| formula | symmetry | system | functional | remark | result |
|---|---|---|---|---|---|
| AlN₃Sc₂ | Pmmn | Ga at the Sc position (site 2 of 2), substituted fraction x = 1/16 | r2SCAN-L | - | calculated max. energy gap near EF 0.799 eV; calculated electronic gap between occupied and empty levels 0.799 eV |
| GaSc₃Zn₂ | P4/mmm | - | DFT (PBEsol) | without LO-TO splitting | highest optical phonon frequency at Γ 223 cm^-1 |
| AsTi₂ | Pnma | - | r2SCAN-L | - | density of states within about 0.4 eV of the Fermi energy 0.836 states/eV per atom |
| B₆HfSc₂ | P6/mmm | neutral vacancy on the B sublattice, pure-element reservoirs, 27-atom supercell | mBEEF | doubtful: it includes the strain energy of another functional's geometry | E_form 3.8 eV |
| Ag₃FS₂SeTe | Cm | - | SevenNet-0 (machine-learned potential) | doubtful: the cell and its end members may not have kept one structure | alloy formation enthalpy from the R3m parent compounds Ag₃TeS₃F and Ag₃TeSe₃F 1.513 meV per atom |
| P₂RhRuSr | I4̄m2 | Hf at the Sr position, substituted fraction x = 1/5 | HSE06 hybrid DFT | doubtful: the cell's symmetry or starting geometry may have kept it from a lower structure | density of states within about 0.4 eV of the Fermi energy 0.314 states/eV per atom |
| As₃Mg₂Ni₁₀P | C2 | - | PET-OMat-S (machine-learned potential) | - | GH 44.21 GPa; Hill Young's modulus EH 119.8 GPa; ω_max(Γ) of the simulation cell 403.8 cm^-1; alloy formation enthalpy from the Immm parent compounds MgNi₅P₂ and MgNi₅As₂ 2.991 meV per atom; ν (Hill average) 0.354; polycrystalline longitudinal sound velocity 5.295 km s⁻¹ |
| Hf3TiN4 | C2/m | C substituting for N (site 1 of 5), 1 in 24 | r2SCAN meta-GGA | - | density of states within about 0.4 eV of the Fermi energy 0.344 states/eV per atom |